formula, symmetry, case, experiment, functional, result
KTaWO6, "Ima2, No. 46", -, -, DFT-r2SCAN, self-trapped hole (STH) level above E_v 2.38 eV; hole self-trapping energy 0.917 eV
Nb4CoSi, P4/mcc, (211) surface, -, RPBE, E_ad of N using RPBE -2.20 eV
HgCd5O6, "C2/m, No. 12", interstitial C (C_{i}), -, DFT-r2SCAN, binding energy for single-C insertion -2.57 eV; ΔV on adding one C atom 33.8 Å3; ΔM_tot of the cell on adding one C atom 0.00 μ_B
(100) LaSnSe3 surface, "P2_1/c, No. 14", -, -, r2SCAN+rVV10, surface energy 0.39 J m-2
GaGeO3, "P-31m, No. 162", -, -, DD-RSH-CAM with spin-orbit coupling, calculated E_gap 5.46 eV
CaSc2O4, "Pnma, No. 62", -, density = 3.89 g/cm³, DFT-r2SCAN, theoretical density 3.93 g cm⁻³; energy relative to competing phases -16 meV/atom; cohesive energy (E_coh) 6.75 eV atom⁻¹
TmCoB, P4/nmm, "(001) surface, no spin", -, DFT-r2SCAN, surface energy 0.93 J m-2
Ca2NiAlO5, "Ima2, No. 46", -, -, DFT-r2SCAN, E_f -2.67 eV atom⁻¹
Sc6Ru5Zn, "Immm, No. 71", -, -, DFT-r2SCAN, E_f -0.59 eV atom⁻¹
Cd5TeSe4, P3m1, interstitial O, -, r2SCAN+rVV10, binding energy for single-O insertion 0.28 eV; ΔV on adding one O atom -9.7 Å3; ΔM_tot of the cell on adding one O atom 0.00 μ_B
La3CrTi3O12, "Pm, No. 6", -, -, r2SCAN+U, maximum atomic magnetic moment μ_max 2.35 μ_B; J_s 0.00 T; energy of the lowest non-ferromagnetic order relative to the ferromagnetic state -9 meV per magnetic atom
(001) cubic BaSnO3 surface, -, -, -, r2SCAN+rVV10, surface energy 1.42 J m-2
La2O2(O2), "C2/m, No. 12", interstitial Be (Be_{i}), -, "the study of a defect (r2SCAN, against HSE06's band edges)", "defect formation energy E_f (E_F at midgap, most favorable chemical potentials) 3.70 eV; energy to form the interstitial from its elemental reservoir at a mid-gap Fermi level -1.82 eV"
Zn3TeS2, "Cmc2_1, No. 36", -, -, DFT-r2SCAN, calculated E_gap 2.38 eV
(10-1) Ti3ON surface, "C2/m, No. 12", -, -, DFT-r2SCAN, surface energy 1.56 J m-2
Heusler Fe2VSi, -, -, -, DFT-r2SCAN, theoretical density 7.12 g cm⁻³; energy relative to competing phases -23 meV/atom; cohesive energy (E_coh) 5.03 eV atom⁻¹; N(E_F) 0.36 per eV per atom
Zn7In8SnP8S8, "P1, No. 1", -, -, DFT-HSE06, E_f -0.55 eV atom⁻¹
Cu2GaAlS4, I-4, -, -, DFT-r2SCAN, theoretical density 3.96 g cm⁻³; energy relative to competing phases 1 meV/atom; cohesive energy (E_coh) 4.09 eV atom⁻¹
(110) Ga7Al24SbN32 surface, "Cm, No. 8", -, -, DFT-r2SCAN, surface energy 1.83 J m-2
(001) Td-WTe2 surface, -, -, -, r2SCAN+rVV10, surface energy 0.18 J m-2
(001) Sc3S4 surface, "C2/m, No. 12", -, -, DFT-r2SCAN, WF 4.12 eV
SrAg5, P6/mmm, interstitial H, -, DFT-r2SCAN, binding energy for single-H insertion -0.19 eV; ΔV on adding one H atom 1.6 Å3; ΔM_tot of the cell on adding one H atom 0.00 μ_B
α-MoCl5, C2/m, -, -, r2SCAN+U+rVV10, compression modulus 14 GPa
NaCaYF6, "P3, No. 143", -, -, DFT-HSE06, calculated E_gap 9.97 eV